Task: estimate the DFT-LDA result for zincblende BeS (F-43m, cubic).
Answer: V/N 13.9 Å³ per atom

Q: What does PET-OMAD-S+D3(BJ) (machine-learned potential) give for MgPbO2 (P4/nmm, tetragonal)?
A: The V/N is 13.8 Å³ per atom.